Calculated properties

With rVV10, we obtain for ordered AgIn0.5Al0.5Te2 (space group I-4, #82) (remark: doubtful: it includes the strain energy of another functional's geometry) an E_f of -0.26 eV per atom.